First-principles data

| Formula | Space group | System | Functional | Remark | Result |
|---|---|---|---|---|---|
| aqueous conversion of [Ti(C5H7NO4)(OH)2(H2O)] (distorted octahedral, singlet, ligand bound by 1 amine N and 2 carboxyl O) to [TiO(C5H8NO4)(OH)(H2O)2] (trigonal bipyramidal, singlet, ligand bound by 1 carboxyl O, protonated at amine N) | - | balanced by liquid water; ligand, in any protonation state: L-glutamate | r²SCAN-D4/SMD//B3LYP-D4 with no outer waters | not checked against measurements | Gibbs energy change under standard-state conditions at 25 °C 20.1 kJ mol⁻¹ |
| amorphous Ga-Zn oxide (Ga:Zn = 1:1) | - | Zn atom (bonded to 4 O; 3.61 Å from the defect) at interstitial H (charge -1; as a hydroxyl; nearest metals Ga at 2.3 Å, Zn at 2.5 Å, Zn at 2.8 Å, Zn at 2.9 Å and Zn at 3.0 Å) | LAK on r²SCAN geometries | such values missed their lab check; a learned potential made the glass; metals trap two of the electrons, and in HSE06 such forms are almost never as stable as charge +1; includes a lasting rearrangement of the glass | zinc-67 quadrupolar coupling C_Q 16.4 MHz |
| the gas-phase dissociative ionization e⁻ + Mo(CO)(NH3) → Mo(NH3) + CO⁺ + 2 e⁻ | - | - | CCSD(T)//ωB97X-D3(BJ) | not checked against measurements; a ground state's spin is unsure | thermochemical threshold at 0 K 15.26 eV |
| SiH₂ on NH-covered TiN(111) (θ = 1 ML NH, next-layer N sites) | - | coverage 1.08 per nm², intact | RPBE | an idealized termination | shortest bond length between an Si atom of the adsorbate and an N atom of the surface 1.75 angstrom |
| a-InGaZnO₄ | - | Ga atom (with a share of the trapped electrons; neighbours O at 1.85, 1.90 and 1.93 Å; nearest metal In at 2.91 Å; 3.12 Å from the defect) at an O vacancy holding one H (charge -1; as H on metal; the missing O was bonded to 2 In and 1 Ga; nearest metals In at 1.9 Å, In at 2.5 Å, Ga at 3.1 Å, Ga at 3.7 Å and Ga at 3.8 Å) | HSE06 on r²SCAN geometries | such values missed their lab check; a learned potential made the glass; it may ionize in a larger cell; metals trap two of the electrons, and in HSE06 such forms are almost never as stable as charge +1 | ⁷¹Ga quadrupole coupling constant (C_Q) 11.8 MHz; quadrupolar asymmetry parameter ηQ 0.64 |
| originally adsorbate-free Si(100) with buckled dimer rows in p(2×2) order, with 6.8 Cl nm⁻² added by adsorption | - | reaction 1/2 Cl2(g) → Cl(surface), 1.18 nm² cell | HSE06//r²SCAN+rVV10 | r2SCAN+rVV10 missed its lab check on metals | average reaction energy from zero to this coverage -2.67 eV; ΔEr averaged over the coverage interval starting at 5.1 nm⁻² and ending at this coverage -2.66 eV |
| clean alpha-Al₂O₃ (0001) | - | ordered monolayer of the carboxylic acid C12H24O2 (R-COOH → RCOO* + H*, R = undecyl, H* on a surface anion) | BEEF-vdW on rev-vdW-DF2 geometries | this kind of calculation missed its lab check | most stable coverage by energy per molecule (among 2.56, 3.41 and 5.11) 3.41 molecules/nm² |
| zinc-blende gallium(III) phosphide | F4̄3m, No. 216 | Au at the Ga position, net spin 2 μB at charge 0 and 1 μB at charge -1 | HISS | the spin is unsure; this method missed its lab check | acceptor ionization energy (0/-) 0.69 eV; (0/-) charge transition level below the CBM 1.85 eV |
| β-Si3N4 | P63/m | O on N's site, on the N site with 3 Si neighbours at a mean 1.74 Å, net spin 1 μB at charge -2 and 0 μB at charge -3, in a metastable form at charge -3 | HISS + one-dimensional multiphonon theory with HSE06 coupling | it has rearranged away from the named sites; one charge is never the lowest (negative U); the repulsion is overstated; such values missed their lab check badly, and real capture can be far faster | direct multiphonon-emission cross section for conduction-band electron capture at 300 K, q = -2 2e-20 cm² |
| surface reaction cyclo[C(CH₂CH₃)CH₂CH₂CH₂CH](ads) → cyclo[C(CH₂CH₃)CH₂CH₂CHCH](ads) + H(ads) on Ni(111) | - | - | harmonic transition-state theory on RPBE//rev-vdW-DF2 | the reactant is unbound in this method, so this means little | lg(k_fwd/s⁻¹) at 200 °C 10.6; lg(k_fwd/s⁻¹) at 300 °C 11.1; lg(k_fwd/s⁻¹) at 400 °C 11.4 |
| Fd-3m Ge_(1−x)Sb_x with x = 1.85% (8.1×10²⁰ substitutional Sb atoms per cm³) | - | periodic array of neutral dopants, at the undoped r2SCAN lattice, no spin-orbit coupling, conduction band edge taken at L | r²SCAN | not checked against measurements | carrier group velocity at the Fermi surface divided by that of the pristine host band, corrected for the array's zone folding 1; Bloch character of the unfolded band at the Fermi energy 98 %; contribution of antimony orbitals to the band on the Fermi surface (FS) 4.4 %; wavefunction weight of the undoped band on the replaced atom at kF 1.9 % |
| 4H-silicon carbide | P6₃mc, No. 186 | Bi at the C position, 4H polytype, hexagonal (h) C site, charge +1, no free-carrier scattering, 1e20 defects/cm³, 300 K, relaxation-time approximation | HSE06 (partly with r²SCAN force constants) + T-matrix and Boltzmann transport | the same calculation in r2SCAN missed its lab check on dopants that give free carriers; the defect's scattering is probably a little low; from a small supercell, whose images affect the defect strongly | 50% accumulation frequency of the lattice thermal conductivity 5.8 THz; phonon MFP at 50% thermal conductivity accumulation 100 nm |
| free pair of neutral beryllium and platinum atoms | - | lowest electronic state found, spin-unrestricted | scalar-relativistic CCSD(T) | unlike r2SCAN's | net number of unpaired spins at a separation of 0.2 Å 0.00; net number of unpaired spins at a separation of 0.25 Å 0.00 |
| α-quartz SiO2 | P3221 | interstitial Si, net spin 0 μB at charge +4 and 1 μB at charge +3, in a metastable form at charge +4 | HISS | one charge is never the lowest (negative U); an unsure charge correction; such values missed their lab check | vertical emission energy for radiative electron capture at charge state +4 3.78 eV; vertical hole photoionization energy of the defect in charge state +4 5.20 eV |
| interstitial H in a stack of monoclinic HfO2(010) between W(110) electrodes with 5.6 more O per nm² | - | 3.3 Å inside the electrode from interface 1, 9.4×10¹³ per cm² | GGA-PBEsol | one site in one model | charge state of the H atom by Bader charge partitioning -0.52 e |
| wz-Zn₀.₆₇Mg₀.₃₃O with Zr and compensating vacancies on 4.17% and 4.17% of the cation lattice sites, respectively | - | stress-free, one quasi-random Zn28Mg16Zr2O48 cell | r²SCAN+rVV10 | - | effective coordination number of zinc 4.0; average length of bonds to Zn 1.970 angstrom; effective coordination number of magnesium 4.0; average length of bonds to Mg 1.972 angstrom; effective coordination number of zirconium 4.6; average length of bonds to Zr 2.037 angstrom |
| gas-phase reaction BCl₃ + CH₃CH(CH₃)OH → BCl₂OCH(CH₃)₂ + HCl | - | - | r²SCAN-D4//ωB97X-D3(BJ) | - | enthalpy change of the reaction at 298 K -68.8 kJ mol⁻¹ |
| amorphous HfO2 with 6.7 OH per nm² | - | bis(cyclopentadienyl)dimethylhafnium adsorbed on a full inhibitor layer of aniline (bound by aniline + OH* → C6H6N* + H2O; 4.2 per nm²), less one molecule per cell,, 1.19 nm² cell | r²SCAN+rVV10 | not checked against measurements; one patch of a glass that a learned potential made | molecular adsorption energy, E(surface + molecule) − E(surface) − E(molecule) -0.79 eV |
| HfCo₃B₂ | P6/mmm, No. 191 | r2SCAN structure | GGA-PBEsol | the lattice has imaginary phonons at 295 K in one or more functionals | ballistic-limit conductance per cross-sectional area, current crossing the (0001) plane 0.966 ×10¹⁵ S/m²; ballistic-limit conductance per cross-sectional area, current crossing the (101̄0) plane 0.390 ×10¹⁵ S/m²; ballistic-limit conductance per cross-sectional area, current crossing the (112̄0) plane 0.388 ×10¹⁵ S/m²; ballistic-limit conductance per cross-sectional area, current crossing the (101̄1) plane 0.849 ×10¹⁵ S/m² |
| the gas-phase reaction AsH2(OiPr) → AsH3 + Me2CO | - | - | CCSD(T)//PBE0-D3(BJ) | not checked against measurements | reaction enthalpy ΔHr at T = 298 K 23.3 kJ mol⁻¹ |
| Ge(100)-(2×1), with one H on each dimer atom | - | band of the antisymmetric C-H stretch of CH3 bonded to N (6 modes per cell) at the reacting site after the step Ge-H* + Hf(NEtMe)4 → Ge-Hf(NEtMe)3* + HNEtMe, 1.3 nm² cell | GGA-PBEsol | the product may have lower forms | intensity-weighted average harmonic wavenumber 2903 1/cm |
| clean Si(001)-(2×1) with one top-layer Sb neighbour that is not bonded to the reaction site, at the nearest like site | - | reaction PH3(g) → PH2* + H* (dissociative adsorption) at the two atoms of one dimer (bare Si and bare Si), 2.36 nm² cell | transition-state theory on rev-vdW-DF2//r²SCAN+rVV10 | r2SCAN+rVV10 missed its lab check on barriers; the adsorbed state is at another site | lg(k/s⁻¹), adsorbed state → TS, at 400 °C 7.7; lg(k/s⁻¹), adsorbed state → TS, at 600 °C 8.8; lg(k/s⁻¹), adsorbed state → TS, at 800 °C 9.5; lg(k/s⁻¹), adsorbed state → TS, at 1000 °C 10.0 |
| gallium zinc oxide (amorphous, 1 Ga per 2 Zn) | - | Zn atom (neighbours O at 1.96, 1.99, 2.01 and 2.04 Å; nearest metal Zn at 2.69 Å; 4.57 Å from the defect) at an O vacancy (charge +1; the missing O was bonded to 1 Ga and 2 Zn; nearest metals Zn at 1.4 Å, Ga at 1.8 Å, Zn at 3.0 Å, Zn at 3.3 Å and Ga at 3.4 Å) | HSE06 on r²SCAN geometries | a learned potential made the glass; this form is never the stable one in HSE06 | s-orbital spin population in the atom's PAW sphere 0.004 electrons; atomic p spin population (PAW sphere) 0.003 electrons; net spin of d character in the atom's projector augmented-wave sphere 0.000 electrons |
| Pca2_1 ZrO₂ (001) slab in vacuum (6 cation layers) | - | polar axis c, at -3% biaxial strain, with 1 × (OH⁻ added on the positive face and H⁺ added on the negative face) per 25 Å² cell | r²SCAN+rVV10 | not checked against measurements | mean bond length in cation plane 1 from the P+ surface 2.082 angstrom; mean bond length in cation plane 2 from the P+ surface 2.126 angstrom; mean bond length in cation plane 3 from the P+ surface 2.124 angstrom; mean bond length in cation plane 4 from the P+ surface 2.124 angstrom; mean bond length in cation plane 5 from the P+ surface 2.123 angstrom; mean bond length in cation plane 6 from the P+ surface 2.091 angstrom |
| clean W(110) surface | - | MoO2Cl2 adsorbed on a full inhibitor layer of aniline (bound by aniline → C6H6N* + ½ H2; 2.0 per nm²), less one molecule per cell,, 1.48 nm² cell | rev-vdW-DF2//r²SCAN+rVV10 | not checked against measurements | molecular adsorption energy, E(surface + molecule) − E(surface) − E(molecule) -4.49 eV |
| Ti5Si3 | P63/mcm | Co migration by the vacancy mechanism, on Ti's site, paired with a vacancy of Ti, rich limits set by the pure elements or spontaneous vacancies, ignoring other compounds | r²SCAN | this method missed its lab check; diffusion in real samples may be far faster | activation energy for diffusion including vacancy formation in the titanium-rich limit 5.41 eV; activation energy for diffusion including vacancy formation in the silicon-rich limit 4.11 eV |
| polar o-Hf₀.₅Zr₀.₅O₂ with 6.25% of the cations replaced by Te | - | stress-free, one quasi-random Hf15Zr15Te2O64 cell, uniform polarization reversal with the polar and spacer layers swapping roles | r²SCAN | not checked against measurements; another path to the same state is lower | polarization reversal barrier 69.6 meV per formula unit |
| RuCl₃ on the Al-terminated (100) surface of RuAl | - | - | detailed balance with unit sticking on optB88-vdW//rev-vdW-DF2 | the same calculation in rev-vdW-DF2 missed its lab check on binding energies; a bond is so stretched that an adsorbate may be little more than its pieces; some starts fell apart, so it may be short-lived | common logarithm of the desorption rate coefficient k_des in s⁻¹ at 200 °C -44.8; common logarithm of the desorption rate coefficient k_des in s⁻¹ at 300 °C -33.8; common logarithm of the desorption rate coefficient k_des in s⁻¹ at 400 °C -26.2 |
| reaction TiCpCl3* → TiCl3* + (Cp)* on Si-terminated TiSi(210) (axes b < c < a) | - | - | harmonic transition-state theory on r²SCAN+rVV10//rev-vdW-DF2 | the same calculation in rev-vdW-DF2 missed its lab check on barriers; DFT didn't follow the whole path | lg(k_fwd/s⁻¹) at 200 °C 4.5; lg(k_fwd/s⁻¹) at 300 °C 6.0; lg(k_fwd/s⁻¹) at 400 °C 7.0; log10(k_rev/s⁻¹) at 300 °C, per site at unit coverages 3.4; log₁₀ of the surface reaction probability per collision from the gas phase at 300 °C 0.0 |
| Pca2₁ ZrO₂ with 3.12% Be on cation sites, compensated by vacancies on 1.56% of O sites | - | stress-free, one quasi-random Zr31BeO63 cell | HSE | not checked against measurements | mean high-frequency relative permittivity 4.60 |
| lanthanum interstitial in amorphous SiBCN with 8% hydrogen | - | charge +1, mean over cells | DD-PBE0 on r²SCAN geometries | not checked against measurements; the glass is a bond-switching model; the guest binds to a flaw of the glass in some cells; a lower path may be missing | barrier to diffuse 10 Å from its lowest-energy site 3.45 eV |
| V2N | P-31m | dissolved Cu, rich limits set by the pure elements or spontaneous vacancies, ignoring other compounds | RPBE on r²SCAN geometries | the same calculation in r2SCAN missed its lab check | equilibrium activation energy for diffusion by the V vacancy mechanism, relative to its most stable site (V-rich limit) 4.85 eV; equilibrium Ea for V-vacancy-assisted diffusion from the ground-state site, N-rich 3.58 eV |